{"compound": "film of amorphous Al2Hf2O7 on GaN", "method": "dielectric-dependent PBE0", "remark": "a learned potential made the glass", "calculated Eg (insulator) [eV]": 6.642}